First-principles data

## monoclinic HfO₂, Al–Si defect pair (Al(Hf)–Si(Hf)), charge 0, spin 1/2, about C1 symmetry, nucleus: Hf with 7 O at 2.03 to 2.32 Å, 2.14 Å from the atom with the most spin
DD-PBE0 on HSE06 geometries results
remark: a lower, rearranged state exists
net spin within the atom's Voronoi cell: -0.004 electrons